DFT results

La on Hf's site in a stack of amorphous HfO2 and amorphous SiO2 between TiN(001) electrodes with 1.7 more O per nm², 11.2 Å from the electrode's outer plane at interface 2 (with the amorphous SiO2) and 0.3 Å from the boundary between the oxides, in the amorphous HfO2, at a site bonded to 6 O, 8.6×10¹³ per cm²; HSE06 hybrid DFT (remark: one site in one model; the charge is unsure); defect charge state q at the Fermi level of the electrode: -1 e
GaN:Be (rock salt, 12.5 cation% Be, 4.17% of N sites vacant for charge compensation), zero pressure, one Ga42Be6N46 SQS; r2SCAN+rVV10 (remark: this method missed its lab check); relative energy (wurtzite phase = 0): 797.9 meV per formula unit
methylated a-SiO2 slab modeling SiOCH, bearing 2.8 Si-CH3 groups and 1.4 OH groups per nm², reaction O-H* + Ru(tmm)(CO)3 → O-Ru(CO)3(tmm·H)* (Ru(tmm)(CO)3 = tricarbonyl(trimethylenemethane)ruthenium) at a full inhibitor layer of 1,3-dimethylimidazol-2-ylidene (bound by IMe + H* → C5H9N2*; 0.7 per nm²), lateral cell area 1.45 nm², under 10 Pa of gas; transition-state theory on ωB97M-V//r2SCAN+rVV10 (remark: not checked against measurements; from a constrained structure, not a true saddle; one patch of a glass that a learned potential made; the slab may have a lower form; the true top may be higher; with estimated vibrations); Arrhenius activation energy referenced to the adsorbed state at 250 °C: 1.18 eV; log10 of the first-order rate constant for reaction of the adsorbed species, in s⁻¹, at 250 °C: 1.7; log10 k_r (reverse reaction, k_r in s⁻¹) at 250 °C: 2.1; log10(forward TOF / s⁻¹) at 250 °C, without the back reaction: -7.1
bare Cu(111) slab, butylphosphonic acid adsorbed, 1.48 nm² surface unit cell; transition-state theory on r2SCAN+rVV10; molecular desorption activation energy from the local Arrhenius slope at 250 °C: 1.29 eV; log10 A (s⁻¹), molecular desorption, 250 °C: 18.6; log10 of the rate coefficient for molecular desorption in s⁻¹ at 150 °C: 3.2; log10 of the rate coefficient for molecular desorption in s⁻¹ at 250 °C: 6.1; log10 of the rate coefficient for molecular desorption in s⁻¹ at 350 °C: 8.1; log10 of the rate coefficient for molecular desorption in s⁻¹ at 450 °C: 9.5
metathesis reaction TiCl4 + AlH(CH3)2 → TiHCl3 + Al(CH3)2Cl in the gas phase; ωB97X-D3(BJ); first reactant's reacting Ti–Cl bond length: 2.16 Å; BO_Mayer(Ti–Cl) of the reacting bond in reactant 1: 1.20; Hirshfeld partial charge on the Ti atom of the first reactant: 0.42 e; bond distance d(Al–H) (reactant 2, reacting bond): 1.59 Å; Mayer bond order (MBO) of the reactive Al–H bond in the second reactant: 0.94; q_Hirshfeld(Al) in reactant 2: 0.55 e
gas-phase dissociative ionization e⁻ + Ge(NMe2)3 → Ge(NMe2)2⁺ + NMe2 + 2 e⁻; PBE0-D3(BJ)//ωB97X-D3(BJ) (remark: not checked against measurements); E_th (thermochemical, 0 K): 8.26 eV
P21/c HfO2 with 6.25% of the cations replaced by La and 6.25% by Nb, zero pressure, one Hf28La2Nb2O64 SQS; HSE06 hybrid DFT (remark: not checked against measurements); calculated electronic band gap (counting any defect levels): 4.61 eV
amorphous InGaZnO4 quenched at 3 K/ps, Zn atom (bonded to 4 O; 3.74 Å from the defect) at an O vacancy holding two H (charge +2; as one H on metal and a hydroxyl; the missing O was bonded to 2 In, 1 Ga and 1 Zn; nearest metals Ga at 1.9 Å, Zn at 2.1 Å, In at 2.3 Å, In at 2.5 Å and Zn at 3.3 Å); HSE06 on r2SCAN geometries (remark: such values missed their lab check; a learned potential made the glass); C_Q (e²qQ/h) of ⁶⁷Zn: -11.9 MHz
F interstitial in amorphous In-Ga-Zn-O (In:Ga:Zn = 1:3:6), fluoride site in the -1 state, F bound to 2 Ga (1.91, 2.02 Å), E_F at the CB edge, ref. ½F2; DD-PBE0 (remark: a learned potential made the glass; not checked against measurements; one site in one model); ΔE_f (charge -1): -3.91 eV
bare W(110), reaction Ru(EtCp)2 → C14H17Ru* + H* (by C-H scission; Ru(EtCp)2 = bis(ethylcyclopentadienyl)ruthenium) at a full inhibitor layer of 3-hexyne (bound by hexyne → C6H9* + ½ H2; 3.4 per nm²), less one molecule per cell,, 1.48 nm² cell; rev-vdW-DF2//r2SCAN+rVV10 (remark: not checked against measurements); apparent barrier (transition state vs. separated reactants): 0.35 eV; activation barrier relative to the adsorbed state: 1.12 eV; change in transition-state energy due to the inhibitor (inhibited − uninhibited, most favorable site on each): 3.81 eV; ΔE_rxn (separated reactants → adsorbed products): -1.04 eV
fifth transition state in the aqueous cleavage of the Si-O bond of SiF3-OSi(OH)3 (a cluster model of SiO2) by H3PO4, 3 further explicit waters, etchant at 1 mol/L, associative path; at this point: Si-O breaks; ωB97M-V/SMD//B3LYP-D4; Wiberg bond order (WBO) of the silicon–oxygen bond to the leaving group: 0.09; IAO atomic charge at the Si centre: 1.99 e; IAO partial charge of the leaving oxygen atom: -0.88 e
aqueous SiF3-H + H2O reaction (Si-H cleavage), associative pathway in pure water, 3 extra explicit H2O; ωB97M-V/SMD//B3LYP-D4 (remark: this method missed its lab check; in ωB97M-V/SMD it lies below a neighboring minimum, so is no barrier from that side); free energy of the hydrogen-transfer transition state TS2 with respect to the isolated reactants at 25 °C: 5.0 kJ mol⁻¹